Ti2TaMoNb2C6 [C2, No. 5], under biaxial strain of -0.5% in the (001) plane; MN15-L; density of states within about 0.4 eV of the Fermi energy 0.305 states/eV per atom
Au6As3Te2Se [Cm, No. 8]; r2SCAN; density of states within about 0.4 eV of the Fermi energy 0.354 states/eV per atom; GH 16.28 GPa; polycrystalline Young's modulus (Hill) 40.58 GPa; Poisson's ratio νH in the Hill approximation 0.246; polycrystalline longitudinal elastic wave velocity vl 2.142 km s⁻¹; polycrystalline shear wave velocity 1.243 km s⁻¹
RbKIn2PbSn [Imm2, No. 44]; HSE06 (remark: doubtful); density of states within about 0.4 eV of the Fermi energy 0.207 states/eV per atom
MoW3Ir2Ni2 [Fmm2, No. 42]; optPBE-vdW; density of states within about 0.4 eV of the Fermi energy 0.738 states/eV per atom; E_mix (ref. Mo2IrNi and W2IrNi, both Pmmm) -1.988 meV atom⁻¹
Sr2Au2BiSb [P-4m2, No. 115]; r2SCAN+SOC; density of states within about 0.4 eV of the Fermi energy 0.129 states/eV per atom
SrZn2Bi2 [C2/m, No. 12]; optB86b-vdW; density of states within about 0.4 eV of the Fermi energy 0.102 states/eV per atom
Pb3Si11 [I-4m2, No. 119]; LDA; density of states within about 0.4 eV of the Fermi energy 0.117 states/eV per atom
Y4HfZrN6 [C2/m, No. 12], under biaxial strain of -2.4% in the (001) plane; TM; density of states within about 0.4 eV of the Fermi energy 0.187 states/eV per atom